Computed values

compound  space group  theory  result
Li4Dy3ScS8  R-3m  r2SCAN  hole mass (in the ab plane) 2.1 m_e; hole mass (along c) 0.46 m_e
Mo4GaAlC2  P-6m2  r2SCAN  colour CIELAB (L*) 74; colour CIELAB (a*) 13; colour CIELAB (b*) 7; colour CIELAB (C*) 15
C38H30Cl2O2P2Ru  P-1  r2SCAN+rVV10  volume 10.7 Å³/atom
C14H16MnN2O6  P21/c  r2SCAN+rVV10  magnetisation 0.17 T